formula  symmetry  system  functional  remark  result  measured
GaBNSb  R3m  (11-20) face, film 5.2 angstroms in thickness  DFT (LDA)  doubtful: it includes the strain energy of another functional's geometry  surface energy σ 0.74 J/m²  -
HfAl  P-6m2  (11-20) face, film 10.7 angstroms in thickness  DFT-PBEsol  doubtful: it includes the strain energy of another functional's geometry  surface energy σ 1.57 J/m²  -
Li2Si2O5  P2  B atom occupying a Si lattice site (BSi), 1 in every 8 substituted  DFT-r2SCAN  -  theoretical largest eigenvalue gap in the neighborhood of the Fermi level 5.040 eV; theoretical gap between the highest occupied and lowest unoccupied levels 0.762 eV  -
heazlewoodite (Ni3S2)  -  (0001) face, film 14.0 angstroms in thickness  PET-OMat-S (machine-learned potential)  -  surface energy σ 1.14 J/m²  -
Mg2SiGeO6  Cm  -  MACE-MPA-0 (machine-learned potential)  -  shear modulus (VRH average) 40.04 GPa; Young's modulus (Voigt–Reuss–Hill average) 109.7 GPa; highest Gamma-point phonon wavenumber of the calculated cell 888.0 cm-1; mixing enthalpy with respect to C2/m MgSiO3 and C2/m MgGeO3 8.920 meV/atom  -
Zn3Pb5O8  P4mm  -  PBE+D3(BJ)  -  a 4.009 Å; c-axis lattice parameter 18.17 Å  -
SnCuO2  P4mm  sheet, 2 layers  PBE+D3(BJ)  -  work function Φ 5.09 eV  -
MoTe2  -  neutral Mo-on-Te antisite defect (MoTe) (site 1 of 2) in a sheet, 36-site supercell  DFT-PBE  doubtful  work function Φ 4.36 eV  -
cubic perovskite KMnF3  Pm-3m  -  DFT-PBE  -  largest atomic spin magnetic moment 4.817 Bohr magnetons  ordered moment 5 μB (perovskite, for Mn)
WMoSe4  Pmmn  neutral interstitial Mo (Mo_i), relative to the pure elements, supercell of 24 atoms  PET-OMat-S (machine-learned potential)  doubtful: it includes the strain energy of another functional's geometry  defect formation enthalpy ΔHf 2.91 eV  -
fcc Ni  -  (111) face, film 10.2 angstroms in thickness  ADP (force field)  -  surface energy σ 2.00 J/m²  Ni (Fm-3m): mean surface energy 2.28 J/m² (solid-vapor surface)
1T-CrTe2  -  atomically thin sheet, 1 monolayer  DFT (LDA)  -  N(E) within ~0.2 eV of EF 0.655 states/eV per atom; spin polarization P close to the Fermi level 70.15 %; largest atomic spin magnetic moment 2.856 Bohr magnetons  -
δ′-Ti2N  -  (100) face, film 6.2 angstroms in thickness  DFT-PBEsol  -  theoretical VBM–CBM gap 0.00 eV  -
β-NaFeO2-type LiInSe2  -  (010) face, film 8.4 angstroms in thickness  DFT-PBEsol  -  electron affinity (EA) 4.14 eV  -
cristobalite-type GeO2  P41212  (001) face, film 7.3 angstroms in thickness  DFT-PBE  -  valence band maximum below the vacuum level 8.07 eV  -
CaFCl  P3m1  -  PBE+D3(BJ)  -  theoretical VBM–CBM gap 4.68 eV  -